First-principles data

Calculations on NiCp2 adsorbed on bare RuAl(110) (coverage 1.00 per nm², intact) with vdW-DF2 (remark: partly dissociated, with a bond stretched by over 18%) yield a closest bonding distance of adsorbate Ni to surface Ru of 2.49 Å.